Computed values

A Ga dangling bond (backed by three N) with Si in place of the Ga (charge +2; 1.4 Å into the GaN from the interface at the Ga face (0001) of GaN; nearest its centre are Si at 0.0 Å, N at 1.7 Å and N at 1.7 Å) in a stack of Al2SiO5 on GaN(0001) was studied in PBEsol on HSE06 geometries (remark: atoms' shifts narrowly missed their lab check; one small model of the interface), where its initial-state Ga 2p binding-energy shift caused by the defect (one atom 2.9 Å from the defect's centre, the highest in value of 3 sorts there) equals 1.27 eV, its initial-state Ga 2p binding-energy shift caused by the defect (mean over 4 atoms 3.2 Å from the defect's centre) equals 0.97 eV, its initial-state Ga 2p binding-energy shift caused by the defect (one atom 3.3 Å from the defect's centre, the lower in value of 2 sorts there) equals 0.90 eV, its initial-state Ga 2p binding-energy shift caused by the defect (one atom 3.3 Å from the defect's centre, the higher in value of 2 sorts there) equals 0.96 eV, its initial-state O 1s binding-energy shift caused by the defect (one atom 3.6 Å from the defect's centre) equals 0.93 eV and its initial-state N 1s binding-energy shift caused by the defect (mean over 2 atoms 3.7 Å from the defect's centre) equals 0.74 eV.
Within PBEsol on HSE06 geometries, a Ga dangling bond (backed by three N) (charge -1; 0.2 Å into the Al0.25Ga0.75N from the interface at the metal face (0001) of Al0.25Ga0.75N; nearest its centre are Ga at 0.0 Å, N at 2.2 Å and N at 2.2 Å) in a stack of polar-oriented Al0.25Ga0.75N with SiO2 overlayers (remark: atoms' shifts narrowly missed their lab check; one small model of the interface) is found to have an initial-state Ga 2p binding-energy shift caused by the defect (one atom 3.5 Å from the defect's centre) of -0.54 eV and an initial-state Ga 2p binding-energy shift caused by the defect (one atom 3.6 Å from the defect's centre) of -0.49 eV.
Within PBEsol on HSE06 geometries, interstitial H (charge -1; 4.0 Å into the amorphous SiO2 from the interface at the N face (000-1) of GaN; nearest its centre are H at 0.0 Å, Ga at 1.5 Å and O at 2.6 Å) in a stack of polar-oriented GaN with SiO2 overlayers (remark: atoms' shifts narrowly missed their lab check; one small model of the interface; atoms move off their sites) is found to have an initial-state Ga 2p binding-energy shift caused by the defect (one atom 1.5 Å from the defect's centre) of -1.08 eV and an initial-state O 1s binding-energy shift caused by the defect (one atom 3.0 Å from the defect's centre, the lower in value of 2 sorts there) of -0.84 eV.